DFT results

1. Bi2Sb2Te3 in R-3m: r2SCAN+rVV10 bulk modulus B 35 GPa
2. CsAgPSe3 in P2_1/c: r2SCAN+rVV10 mean atomic volume 29 A^3/atom
3. Pb2HfTiO6 in I4mm, neutral missing O atom (v_O): r2SCAN+U change in total supercell magnetisation on introducing a vacancy 0.00 Bohr magnetons
4. Th2S3-type Ti2O3 in Pnma, start: r²SCAN: G0W0@r2SCAN minimum direct band gap E_g (G0W0 on r2SCAN) 0.70 eV, offset of the smallest direct gap above the band gap in G0W0 starting from r2SCAN 0.08 eV
5. Ge3Si13 in P1, substitutional Cd impurity at the Ge site (Cd_Ge): the study of a defect (r2SCAN, against HSE06's band edges) defect formation energy (DFE) with E_F at the center of the band gap, under defect-favoring growth conditions 2.33 eV
6. NbZn2Al in P4/mmm: r²SCAN ρ 6.93 g/cc, energy above the lowest-energy combination of other phases -26 meV per atom, atomisation energy per atom 3.57 eV per atom, D(E_F) 0.21 per eV per atom
7. ScRh4Si2 in Pnma, (210) surface plane: r²SCAN surface energy 2.0 J/m^2
8. CaC2-type BaO2: r²SCAN ρ 5.65 g/cc, energy above the lowest-energy combination of other phases -208 meV per atom, atomisation energy per atom 4.66 eV per atom [experiment: density 5.43 g/cm³ (tetragonal)]
9. Sc5Bi4Se in I4/mmm, (112) surface: r2SCAN+rVV10 electron work function 4.0 eV
10. Cu2HgGeSe2S2 in C2, (-111) surface plane: r²SCAN (remark: on the CuS side of (−111), next to Hg and S) kinetic barrier to dissociative adsorption of H2 gas with the r2SCAN meta-GGA 0.717 eV, DFT-r2SCAN transition-state energy for bond cleavage in H2 0.72 eV
11. MgHf2N in Cmcm: r²SCAN shear modulus of elasticity 74 GPa, Young's modulus (Y) 184 GPa
12. In2Se5 in C2/m, Cd on In's site: the study of a defect (r2SCAN+rVV10, against HSE06's band edges, with one trapped carrier's self-interaction removed) defect formation energy (DFE) with E_F at the center of the band gap, under defect-favoring growth conditions -0.08 eV
13. CuInO3 in R3m: r²SCAN magnetic moment per atom 0.0 μB per atom
14. K5Br4Cl in I4/m: r2SCAN+rVV10 magnetic moment per atom 0.0 μB per atom
15. YNiAl2 in Cmcm: PBEsol ρ 4.82 g/cc, energy above the lowest-energy combination of other phases -34 meV per atom, D(E_F) 0.44 per eV per atom
16. RbLiCeO3 in Cmcm: r²SCAN shear modulus of elasticity 33 GPa, Young's modulus (Y) 83 GPa